We ran r2SCAN on GaTa3O9 (Pmma, No. 51) and found that its formation energy is -2.81 eV/atom. When Ag2CdSiS4 (I-4) (temperature: 300) is calculated with HSE06, the lattice thermal conductivity in its best direction at 300 K by the Boltzmann equation in HSE06 is 0.80 W/(m K), the mean lattice thermal conductivity with one isotope of each element at 300 K by the Boltzmann equation in HSE06 is 0.77 W/(m K), the share of the heat-carrying phonons' scattering that is by four-phonon collisions at 300 K by the Boltzmann equation in HSE06 is 29.0 %, the free path beyond which half of the heat is carried at 300 K by the Boltzmann equation in HSE06 is 21.8 nm, the lattice thermal conductivity along a at 300 K by the Boltzmann equation in HSE06 is 0.80 W/(m K) and the lattice thermal conductivity along b at 300 K by the Boltzmann equation in HSE06 is 0.80 W/(m K). When In2Ti2O7 (Fd-3m, No. 227) is calculated with r2SCAN+U, the formation energy is -2.58 eV/atom. When Fe2TiSi (Fm-3m, No. 225) is calculated with r2SCAN, Reuss's bound at 300 K, the Reuss bulk modulus at 300 K by r2SCAN is 243.9 GPa. When HgZnSeS (R3m) (element: Hg) is calculated with r2SCAN, harmonic, the lowest optical phonon at Γ (negative if imaginary) by r2SCAN is 31 cm⁻¹, the highest phonon at Γ without the LO shift by r2SCAN is 271 cm⁻¹, the lowest phonon among the waves that double the cell (negative if imaginary) by r2SCAN is -3 cm⁻¹ and the top of the phonon spectrum by r2SCAN is 291 cm⁻¹. When Y4In4O11 (P1) is calculated with r2SCAN, the shear modulus is 59 GPa and the Young's modulus is 155 GPa. When Cs2NaVO4 (P21/m) is calculated with Boltzmann equation in r2SCAN+rVV10, the share of the lattice thermal conductivity that is tunnelling between modes at 300 K by the Boltzmann equation in r2SCAN is 17.34 %, the ratio of the best direction's lattice thermal conductivity to the worst's at 300 K by the Boltzmann equation in r2SCAN is 1.24, the lattice thermal conductivity in its worst direction at 300 K by the Boltzmann equation in r2SCAN is 0.93 W/(m K), the mean width of the phonons, as a share of their frequency, at 300 K by the Boltzmann equation in r2SCAN is 4.97 % and the mean lattice thermal conductivity in r2SCAN with dispersion forces at 300 K is 1.05 W/(m K). We ran r2SCAN on BiGeSbO6 (P312, No. 149) and found that its volume is 12.8 Å³/atom. We ran r2SCAN+U on Cr6O11 (P-1) and found that its bulk modulus is 222 GPa. When the (111) SnS2 surface (Fd-3m, No. 227) is calculated with r2SCAN+rVV10, the surface energy is 0.52 J/m2. When α-FeF3 is calculated with r2SCAN+U, the net magnetic moment is 0.00 μB/atom. When the (201) Ho2S surface (Pnma, No. 62) is calculated with r2SCAN, the surface energy is 1.07 J/m2. We ran r2SCAN+rVV10 on chalcopyrite LiInSe2 and found that its lowest optical vibration is 63 cm⁻¹ and its highest vibration at Γ, with the longitudinal shift is 369 cm⁻¹. We ran r2SCAN on the (001) Mo3Mn3B4 surface (Amm2, No. 38) and found that its surface energy is 3.03 J/m2. When MgAl2S4 (Pnma) (element: S, site: S2) is calculated with the Bethe-Salpeter equation for an X-ray absorption spectrum (on r2SCAN's bands) (remark: at one of S's 3 sites), the cross-section at the first peak of the S K edge by the Bethe-Salpeter equation is 0.22 Mb. We ran Boltzmann equation in r2SCAN, with Sb's mass set to 74.9 on Mg2Si2SbP3 (C2, No. 5) (temperature: 300, grain: 20, mass of: Sb, mass: 74.9) and found that its share of the lattice thermal conductivity that is tunnelling between modes at 300 K by the Boltzmann equation in r2SCAN, with one element's mass changed is 0.71 %, its share of the heat-carrying phonons' scattering that is by four-phonon collisions at 300 K by the Boltzmann equation in r2SCAN, with one element's mass changed is 7.1 %, its free path beyond which half of the heat is carried at 300 K by the Boltzmann equation in r2SCAN, with one element's mass changed is 174.2 nm, its lattice thermal conductivity along a at 300 K by the Boltzmann equation in r2SCAN, with one element's mass changed is 15.19 W/(m K), its lattice thermal conductivity along b at 300 K by the Boltzmann equation in r2SCAN, with one element's mass changed is 14.53 W/(m K) and its lattice thermal conductivity along c at 300 K by the Boltzmann equation in r2SCAN, with one element's mass changed is 16.84 W/(m K). We ran r2SCAN on LuRhO3 (Pnma, No. 62) and found that its density-of-states mass of the electrons is 4.97 mₑ, its density-of-states mass of the holes is 6.32 mₑ, its electrons' least distance to the next band, among the states near their edge is 0.00 eV, its electron mass in the lightest direction is 2.12 mₑ, its electron mass in the heaviest direction is 22.88 mₑ and its distance from the electrons' edge to the other spin's is 0.00 eV. When Ca2Ga3Ge (P3m1, No. 156) is calculated with r2SCAN, the density is 4.42 g/cm³, the energy above competing phases is 13 meV/atom, the cohesive energy is 3.36 eV/atom and the states at Fermi level is 0.24 per eV per atom. When ScIr2Si2 (I4/mmm, No. 139) is calculated with r2SCAN, the spin polarisation of the current, negative for the minority spin is 0.00 %, the lowest plasma frequency of any direction is 3.91 eV, the highest plasma frequency of any direction is 5.44 eV, the resistivity times mean free path is 15.5 10⁻¹⁶ Ω m², the resistivity times mean free path, along the best axis is 11.1 10⁻¹⁶ Ω m² and the resistivity times mean free path, along the worst axis is 19.4 10⁻¹⁶ Ω m². We ran r2SCAN, Reuss's bound at 300 K on MgTi4N5 (Immm, No. 71) and found that its Reuss bulk modulus at 300 K by r2SCAN is 255.6 GPa. We ran r2SCAN+rVV10 on Rb2Sb4S7 (P21/c, No. 14) and found that its formation energy is -0.66 eV/atom. When Mg2CdZnSe4 (I-42m, No. 121) is calculated with r2SCAN's bands fitted to HSE06's (with spin-orbit coupling), the band gap of the bands used, in HSE06 with spin-orbit coupling is 2.60 eV. We ran r2SCAN+U+rVV10 on the (001) surface of Ba2FeO3Br (P4/nmm) and found that its surface energy is 0.18 J/m2. We ran r2SCAN+U on NaBi2FeO6 (R3, No. 146) and found that its net magnetic moment is 0.00 μB/atom.